formula	space group	case	lab value	functional	remark	result
tetragonal HfPd2Cu (1 1 0)	P4/mmm, No. 123	film thickness 9.4 Å	-	TM	-	work function φ 4.41 eV
trigonal Zr6RhAs2	P31m, No. 157	neutral Zr vacancy (14-fold site), calculated in a cell of 27 atoms	-	hybrid DFT (HSE06)	-	electronic DOS in a window of about ±0.4 eV centered on the Fermi energy 0.610 states/eV per atom
Hf2CoNi6	-	thin (001)-oriented layer, thickness ≈ 12 Å, indices referred to the ordered cell	-	hybrid DFT (HSE06)	-	electronic DOS in a window of about ±0.2 eV centered on the Fermi energy 0.335 states/eV per atom; spin polarisation near the Fermi level 6.01 %; largest local spin magnetic moment μ_spin 1.914 μ_B
tetragonal Sc2PtSn	P4/mmm, No. 123	-	-	DFT (PBEsol)	-	E_f -0.91 eV per atom
orthorhombic ordered Sr0.5Ca0.5Ga	Amm2, No. 38	-	-	DFT (PBEsol)	-	unit-cell parameter a 4.426 Å; cell length b 4.101 Å; c 12.00 Å; density 4.074 g/cm³; mean NN distance 2.932 Å; separation of the closest pair of atoms 2.687 Å
okayamalite (Ca2B2SiO7)	-	(1 0 0) face, film thickness 7.1 Å	-	DFT (r2SCAN)	-	calculated band gap Eg 5.21 eV
orthorhombic UNi2As2	Cmme, No. 67	-	-	DFT (PBEsol)	-	unit-cell parameter a 5.845 Å; cell length b 5.847 Å; c 9.025 Å
rhombohedral Cd7Se6Te	R3m, No. 160	Ag on the Cd site (site 5 of 7), 1 out of 21	-	r2SCAN+D3(BJ)-ATM	doubtful: it includes the strain energy of another functional's geometry	substitution energy E_sub 1.97 eV
trigonal WSi2C3	P3m1, No. 156	-	-	HSE12s	-	electronic DOS in a window of about ±0.4 eV centered on the Fermi energy 0.230 states/eV per atom
tetragonal ZrPd14Au	P4/mmm, No. 123	neutral Pd vacancy (site 3 of 5), calculated in a cell of 32 atoms	-	r2SCAN+rVV10	-	electronic DOS in a window of about ±0.4 eV centered on the Fermi energy 1.153 states/eV per atom
tetragonal MgScNi	P4/mmm, No. 123	-	-	hybrid DFT (HSE06)	-	calculated band gap Eg 0.00 eV
monoclinic Co4PtNi8 (1 0 0)	C2/m, No. 12	film thickness 3.9 Å	-	DFT (r2SCAN)	-	surface formation energy 2.56 J/m^2
MgLaSn	P63/mmc	neutral Sn-on-Mg antisite, 36-atom cell	-	DFT (PBEsol)	-	average displacement of first-nearest-neighbor atoms away from the defect site 0.085 Å; largest displacement of a host atom 0.352 Å
cubic Fe5Si3	Im-3m, No. 229	-	Fe5Si3 (Mn5Si3 type, P63/mcm): ordered moment 1.55 μB (for Fe, other of two inequivalent Fe sites)	mBEEF	-	electronic DOS in a window of about ±0.4 eV centered on the Fermi energy 0.342 states/eV per atom; spin polarisation near the Fermi level 87.94 %; largest local spin magnetic moment μ_spin 2.778 μ_B
trigonal ordered NiSe0.5S1.5	P-3m1, No. 164	2D form, 1 layer thick	-	HSE06+D3(BJ)	-	calculated smallest direct gap 1.524 eV
cubic Hf2MoPd	Fm-3m, No. 225	neutral Pd antisite on the Mo site, calculated in a cell of 32 atoms	-	hybrid DFT (HSE06)	-	electronic DOS in a window of about ±0.4 eV centered on the Fermi energy 0.476 states/eV per atom
tetragonal ScZrSi (1 0 0)	P4/nmm, No. 129	film thickness 8.0 Å	-	DFT (PBEsol)	-	work function φ 3.42 eV
Ru2Cu7Al3	P3m1	neutral Al-on-Ru antisite (next to 4 Al, 9 Cu and 1 Ru), 36-atom cell, from the pure elements	-	optB88-vdW	doubtful: it includes the strain energy of another functional's geometry	ΔEf -1.02 eV
Nb4Ru5Zn	P4/mmm	(110) surface, 4.4 Å film	-	r2SCAN+D3(BJ)-ATM	-	work function φ 4.50 eV
trigonal NbW3Se6Te2	P3m1, No. 156	neutral W antisite on the Te site (site 2 of 2), calculated in a cell of 36 atoms	-	r2SCAN+rVV10	-	average displacement of first-nearest-neighbor atoms away from the defect site -0.331 Å; largest displacement of a host atom 0.335 Å
rhombohedral NaLuO2 (11-20)	R-3m, No. 166	film thickness 9.9 Å	-	hybrid DFT (HSE06)	-	ionization energy 5.09 eV
monoclinic Ta2PdSe6	C2/m, No. 12	neutral Pd vacancy, calculated in a cell of 45 atoms	-	hybrid DFT (HSE06)	-	electronic DOS in a window of about ±0.4 eV centered on the Fermi energy 0.188 states/eV per atom
cubic AgAl7	Fm-3m, No. 225	Pd on the Ag site, 1 out of 4	-	DFT (r2SCAN)	-	electronic DOS in a window of about ±0.4 eV centered on the Fermi energy 0.336 states/eV per atom
Pd4AuZn5	P4/mmm	-	-	DFT (PBEsol)	without LO-TO splitting	highest optical phonon frequency at Γ 214 cm-1